With HSE06 hybrid DFT, we obtain for the (110) surface plane of TaNbMoMn in F-43m, no. 216 (6.6-Å-thick slab) (remark: doubtful: it includes the strain energy of another functional's geometry) a surface energy of 1.89 J/m2.
Calculations on the (10-10) surface of Zr2Ni4GaSb in P-3m1 (10.7 Å film) with HSE03+SOC (remark: doubtful: it includes the strain energy of another functional's geometry) yield a surface energy of 2.24 J/m2.
Calculations on the (11-20) surface plane of ScInAl₂N₄ in P3m1, no. 156 (5.0-Å-thick slab) with r2SCAN meta-GGA yield a surface energy of 1.71 J/m2.
With EAM (force field), we obtain for the (010) surface plane of TiW in Cmme, no. 67 (9.1-Å-thick slab) a surface energy of 1.90 J/m2.